Simulation summary

Calculations on an O vacancy (charge +1; the missing O was bonded to 1 In and 2 Ga; nearest metals Ga at 1.8 Å, Ga at 1.9 Å, In at 2.2 Å, Ga at 3.0 Å and Ga at 3.2 Å) in amorphous In-Ga-Zn oxide (In:Ga:Zn = 1:4:1) with HSE06 (remark: not checked against measurements; a learned potential made the glass) yield an energy relative to the mean of the two neighbouring charge states (positive if this form is never stable) of 0.93 eV. Calculations on an O vacancy (charge +1; the missing O was bonded to 1 In, 1 Ga and 2 Zn; nearest metals Ga at 1.9 Å, Zn at 2.0 Å, In at 2.5 Å, Zn at 2.6 Å and Zn at 3.3 Å) in amorphous InGaZnO4 with HSE06 (remark: not checked against measurements; a learned potential made the glass; it may ionize in a larger cell) yield an energy relative to the mean of the two neighbouring charge states (positive if this form is never stable) of 1.05 eV.